* hydroxyl-covered anatase TiO2(001) with a terminal OH density of 4.7 × 10¹⁴ cm⁻², surface Ti atom (bonded to 5 O, and to O of the adsorbate; 1.6 Å below the adsorbate-free surface's top heavy atom; one of 3 alike) beside intact adsorbed Hf(OMe)4, adsorbate coverage of 0.78 per nm²: HSE06 ΔSCF on r²SCAN+rVV10 geometries (remark: its lab check passed, but had no case like this; the real surface's full reconstruction is left out; its calibration, in a metal, may not carry over; less sure for a transition metal in a compound) Ti 2p3/2 BE (vs. E_vac of the adsorbate-free surface, one-point calibration to experiment) 463.74 eV
* m-HfO2(001) with TiN(111) top and bottom electrodes, Ti atom (bonded to 1 H at 1.95 Å, 3 N at 2.03 to 2.10 Å and 1 O at 2.21 Å; bonded to the added H; in the electrode's outer plane) at interstitial H (0.9 Å outside the electrode's outer plane) in a stack: PBEsol ΔSCF on r²SCAN geometries (remark: atoms' shifts narrowly missed their lab check; one small model of the interface) Fermi-level-referenced Ti 2p3/2 binding energy (calibrated with one measured line) 455.11 eV, Ti 2p core-level shift relative to the mean binding energy inside the defect-free electrode -0.53 eV, initial-state contribution to the Ti 2p core-level shift relative to the mean line position inside the electrode without the defect -0.40 eV, final-state contribution to the Ti 2p core-level shift relative to the mean line inside the electrode without the defect -0.13 eV
* TiN(111), with a full layer of NH in the places of the next N, surface Ti atom (bonded to 3 N, and to 2 Cl of the adsorbate; 1.0 Å above the adsorbate-free surface's top heavy atom) beside reacted Cl2 (split into 2 × Cl (on Ti)), coverage 1.08 per nm²: r²SCAN ΔSCF on r²SCAN+rVV10 geometries (remark: its lab check passed, but had no case like this; an idealized termination; its calibration, in a metal, may not carry over; other products may be lower) Ti 2p3/2 BE (vs. E_F, one-point calibration to experiment) 455.88 eV
* o-Hf0.5Zr0.5O2 layer with a TiN(111) electrode on each side, Ti atom (bonded to 5 N at 2.05 to 2.16 Å and 1 O at 2.18 Å; bonded to the added O; 2.4 Å into the electrode from the electrode's outer plane that the polarization points towards) at O on N's site (1.2 Å into the electrode from the electrode's outer plane that the polarization points towards) in a stack: PBEsol ΔSCF on r²SCAN geometries (remark: atoms' shifts narrowly missed their lab check; one small model of the interface; the stack's own moments are left out) Fermi-level-referenced Ti 2p3/2 binding energy (calibrated with one measured line) 455.68 eV, Ti 2p core-level shift relative to the mean binding energy inside the defect-free electrode 0.12 eV, initial-state contribution to the Ti 2p core-level shift relative to the mean line position inside the electrode without the defect 0.14 eV, final-state contribution to the Ti 2p core-level shift relative to the mean line inside the electrode without the defect -0.02 eV